{"formula": "pristine cubic TaN(100), distorted", "case": "HfCl4 adsorbed on a full inhibitor layer of ethanol (bound by EtOH → C2H5O* + ½ H2; 7.8 per nm²), less one molecule per cell,, 1.54 nm² cell", "xc": "rev-vdW-DF2//r2SCAN+rVV10", "remark": "not checked against measurements; its electronic state is in doubt; the adsorbed precursor has a lower state, perhaps behind a barrier; the ideal slab's distortion is peculiar to this cell", "energy of molecular adsorption, with negative values meaning bound [eV]": -0.33}
{"formula": "Si(100)-(2×1) surface with one NH2 and one H per dimer and all NH2 groups aligned on one side of the row", "case": "reaction N-H* + HfCl4 → N-HfCl3* + HCl at a full inhibitor layer of butanethiol (bound by BuSH + NH2* → C4H9S* + NH3; 3.4 per nm²), less one molecule per cell,, 1.18 nm² cell, gas at 10 Pa", "xc": "transition-state theory on rev-vdW-DF2//r2SCAN+rVV10", "remark": "not checked against measurements; with estimated vibrations", "Arrhenius activation energy for product desorption into the gas phase at 250 °C [eV]": 0.22, "log10[k_des(product) (s⁻¹)] at 250 °C": 12.4}
{"formula": "alpha-cristobalite SiO2(101) with 4.9 surface NH2 sites/nm²", "case": "reaction N-H* + MoOCl4 → N-MoCl4(OH)*, 1.63 nm² cell", "xc": "rev-vdW-DF2//r2SCAN+rVV10", "remark": "not checked against measurements; includes a surface proton's move; other bonds change too; the slab has a lower form; the surface is metastable, as it has a lower form", "E(adsorbed products) − E(separated reactants) [eV]": 0.20}
{"formula": "amorphous MoO3 with 4.1 OH/nm² (model of the native oxide on Mo)", "case": "reaction O-H* + HfCl4 → O-HfCl3* + HCl at a full inhibitor layer of bis(dimethylamino)dimethylsilane (bound by SiMe2(NMe2)2 + H* → SiC4H12N* + C2H7N; 2.0 per nm²), less one molecule per cell,, 1.46 nm² cell", "xc": "rev-vdW-DF2//r2SCAN+rVV10", "remark": "not checked against measurements; one patch of a glass that a learned potential made", "E(adsorbed products) − E(separated reactants) [eV]": -0.61, "overall reaction energy, separated reactants to separated products [eV]": -0.31}